1. 6-layer stack of H-MoTe2 in AbA BcB CaC AbA BcB CaC stacking, stacking listed bottom to top, anions in uppercase: rev-vdW-DF2 with spin-orbit coupling (remark: not checked against measurements) share of the valence band maximum on layer 6 from the bottom 98 %, conduction band minimum relative to the vacuum above (at 0.63 of the way from Γ to K) -4.352 eV, share of the conduction band minimum on layer 1 from the bottom 29 %, share of the conduction band minimum on layer 2 from the bottom 40 %, share of the conduction band minimum on layer 3 from the bottom 22 %, share of the conduction band minimum on layer 4 from the bottom 7 %
2. 6-monolayer-thick MoS₂ film with AbA/BcB/CaC/AbA/BcB/CaC stacking order, stacking listed bottom to top, anions in uppercase: r²SCAN+rVV10 (remark: not checked against measurements) share of the valence band maximum on layer 6 from the bottom 15 %, conduction band minimum relative to the vacuum above (at K) -4.662 eV, share of the conduction band minimum on layer 1 from the bottom 100 %, share of the conduction band minimum on layer 2 from the bottom 0.00 %, share of the conduction band minimum on layer 3 from the bottom 0.00 %, share of the conduction band minimum on layer 4 from the bottom 0.00 %